{"compound": "gaseous Ti(NMe2)2(OH)⁺", "system": "cation of: bis(dimethylamido)(hydroxo)titanium", "method": "ωB97M-V//ωB97X-D3(BJ)", "ground-state 2S + 1 value": 1}
{"compound": "amorphous phase of InGaZnO4 (270 K/ps quench)", "system": "O atom (neighbours Zn at 1.94 Å (which has 4 O), In at 2.05 Å (5 O), In at 2.06 Å (5 O)), melt-quench model no. 2, without defects", "method": "r²SCAN ΔSCF", "remark": "not checked against measurements; a learned potential made the glass", "O 1s core-level binding energy shift relative to the O average in the defect-free film [eV]": -0.77}
{"compound": "anion bond dissociation (RuF⁻ → F + Ru⁻, gas phase)", "method": "ωB97M-V//ωB97X-D3(BJ)", "remark": "not checked against measurements; unsure, as CCSD(T) disagrees; includes a large, rough spin-orbit shift; an atom's spin-orbit lowering may be too small", "fragmentation energy at 0 K [eV]": 4.73}
{"compound": "gaseous MgCl⁻", "system": "singlet, anion of: magnesium monochloride", "method": "ωB97X-D3(BJ)", "zero-point vibrational energy [eV]": 0.019, "harmonic vibrational frequency [cm-1]": 312}
{"compound": "MgO:Be (rock salt, 4 Be_Mg in 16 f.u.)", "system": "one quasi-random cell, (111) film clamped to the lattice of TiN, space group P1, pseudocubic axes a ≤ b ≤ c", "method": "LDA", "remark": "not checked against measurements; for one orientation of the dopants; includes local shifts around the defects", "average Mg polar off-centering along a [Å]": 0.046, "average Mg polar off-centering along b [Å]": 0.052, "mean Mg polar displacement ⟨uc⟩ [Å]": 0.071, "ionic polarization calculated from formal charges [μC/cm²]": 51.7}
{"compound": "Al0.67Sc0.33N (wurtzite), Zn content 4.17% and Ti content 4.17% of cation sites", "system": "zero stress, one Al28Sc16Ti2Zn2N48 special quasirandom structure (SQS)", "method": "HSE06", "c-axis longitudinal acoustic velocity with piezoelectric stiffening [km s⁻¹]": 8.45}
{"compound": "Al–ligand bond scission on Al-terminated Al3Ti(110) (Al(N(CH3)2)(C2H5)2* → Al(C2H5)2* + N(CH3)2*)", "method": "rev-vdW-DF2", "remark": "this method puts whole depositions too far uphill", "reaction energy at infinite separation of the adsorbed species [eV]": 0.04}
{"compound": "aqueous [Ga(NO3)(H2O)5]²⁺", "system": "octahedral, singlet, ligand bound by 1 O; ligand, in any protonation state: nitrate", "method": "ωB97M-V/SMD//B3LYP-D4 with no outer waters", "Ga-O(ligand) bond order (Wiberg)": 0.44, "Ga–Ow Wiberg bond index (min)": 0.39, "highest WBI among the Ga–H2O bonds": 0.42}